DFT results

Crystal; Theory; Result
Cu3Sn layer on the (111) face of copper held at 100 °C; our DFT code (PBE); "center of the d band -2.93 eV; min. ΔE_ex with the 2nd layer 1.39 eV; adsorption energy per adsorbed CO -0.102 eV; ν(C–O) of atop CO 2052 cm⁻¹; CO surface coverage 0.00 ML"
Rh(111)-supported Cu3Ag; our DFT code (PBE); "center of the d band -2.17 eV; min. ΔE_ex with the 2nd layer 0.51 eV; oxygen reduction overvoltage 1.58 V; overpotential η of hydrogen evolution 0.10 V"
Rh3Ni/Ru(0001) at −1.7% strain, 250 °C; VASP (RPBE); "center of the d band -1.86 eV; min. ΔE_ex with the 2nd layer 0.28 eV; adsorption energy per adsorbed CO -1.47 eV; ν(C–O) of atop CO 2032 cm⁻¹"
Pd3Ag/Ag/Pd(111) under −2% strain at 20 °C; VASP (RPBE); "center of the d band -1.44 eV; min. ΔE_ex with the 2nd layer 0.03 eV; adsorption energy per adsorbed CO -1.53 eV; CO surface coverage 0.48 ML"
Cu/Ir(111) (ε = +2%, T = 0 °C); VASP (RPBE); "center of the d band -2.06 eV; min. ΔE_ex with the 2nd layer 0.77 eV; metal–CO stretching wavenumber at the top site 401 cm⁻¹; CO surface coverage 0.25 ML"
Ir(111) at −1% strain, 400 °C; our DFT code (PBE); "center of the d band -2.43 eV; min. ΔE_ex with the 2nd layer 0.00 eV; ν(C–O) of atop CO 2051 cm⁻¹; CO surface coverage 0.25 ML"
Pt3Ag on Co/Rh(111) with an applied strain of −1%; our DFT code (PBE); "center of the d band -2.61 eV; min. ΔE_ex with the 2nd layer 0.65 eV; signed deviation of OH from the scaling relation 0.24 eV; oxygen reduction overvoltage 0.451 V; overpotential η of hydrogen evolution 0.04 V"
Cu/Pd/Pt(111) under −1% strain; VASP (RPBE); "center of the d band -1.69 eV; min. ΔE_ex with the 2nd layer -0.57 eV; signed deviation of OH from the scaling relation -0.41 eV; oxygen reduction overvoltage 1.63 V"
Au3Cu/Pt/Au(111) at 200 °C; RPBE; "center of the d band -3.10 eV; min. ΔE_ex with the 2nd layer 0.01 eV"
Pt3Ga/Re/Ir(111) under +2% strain at 50 °C; our DFT code (PBE); "center of the d band -2.93 eV; min. ΔE_ex with the 2nd layer 1.15 eV; adsorption energy per adsorbed CO -1.34 eV; metal–CO stretching wavenumber at the top site 447 cm⁻¹; ν(C–O) of atop CO 2060 cm⁻¹"
Pd(111)-supported Pd3Cu; our DFT code (PBE); "center of the d band -1.76 eV; min. ΔE_ex with the 2nd layer -0.19 eV; signed deviation of OH from the scaling relation -0.03 eV; oxygen reduction overvoltage 1.19 V"
Rh3Cu/Ru(0001) at −1% strain; VASP (RPBE); "center of the d band -1.74 eV; min. ΔE_ex with the 2nd layer 0.52 eV; signed deviation of OH from the scaling relation -0.06 eV; oxygen reduction overvoltage 1.35 V"
Ag(111) at 150 °C; our DFT code (PBE); "center of the d band -3.95 eV; min. ΔE_ex with the 2nd layer 0.00 eV; adsorption energy per adsorbed CO -0.191 eV; metal–CO stretching wavenumber at the top site 214 cm⁻¹; CO surface coverage 0.00 ML"
Pt/Ir(111) (ε = +2%, T = 110 °C); our DFT code (PBE); "center of the d band -2.58 eV; min. ΔE_ex with the 2nd layer 0.51 eV; metal–CO stretching wavenumber at the top site 489 cm⁻¹; desorption T 413 K; CO surface coverage 0.68 ML"
Au3Pd/Re(0001), 100 °C; VASP (RPBE); "center of the d band -3.60 eV; min. ΔE_ex with the 2nd layer 1.04 eV; ν(C–O) of atop CO 2064 cm⁻¹; desorption T 184 K"
Pt3Ag/Rh/Ir(111) under +2% strain at 180 °C; our DFT code (PBE); "center of the d band -2.33 eV; min. ΔE_ex with the 2nd layer 0.53 eV; ν(C–O) of atop CO 2054 cm⁻¹; CO surface coverage 0.49 ML"